Simulation summary

We ran optB88-vdW//rev-vdW-DF2 on iPr-dad adsorbed on Al-terminated NiAl(100) (iPr-dad: 1,4-diisopropyl-1,4-diazabutadiene) (remark: the same calculation in rev-vdW-DF2 missed its lab check on binding energies) and found that its Gibbs adsorption energy within the harmonic approximation at 200 °C and 10 Pa is -2.81 eV, its Gibbs adsorption energy within the harmonic approximation at 300 °C and 10 Pa is -2.48 eV and its Gibbs adsorption energy within the harmonic approximation at 400 °C and 10 Pa is -2.16 eV. We ran rev-vdW-DF2 on surface-bound Ni(CH2CHCH2)2 on aluminum-terminated Ni2Al3(10-11) (remark: this method missed its lab check on binding energies; some starts fell apart, so it may be short-lived) and found that its Gibbs adsorption energy within the harmonic approximation at 200 °C and 10 Pa is -2.06 eV, its Gibbs adsorption energy within the harmonic approximation at 300 °C and 10 Pa is -1.80 eV and its Gibbs adsorption energy within the harmonic approximation at 400 °C and 10 Pa is -1.54 eV. We ran r²SCAN+rVV10//rev-vdW-DF2 on CF3C(O)CCOH adsorbed on Rh(100) (remark: the same calculation in rev-vdW-DF2 missed its lab check on binding energies) and found that its Gibbs adsorption energy within the harmonic approximation at 200 °C and 10 Pa is -3.60 eV, its Gibbs adsorption energy within the harmonic approximation at 300 °C and 10 Pa is -3.28 eV and its Gibbs adsorption energy within the harmonic approximation at 400 °C and 10 Pa is -2.96 eV.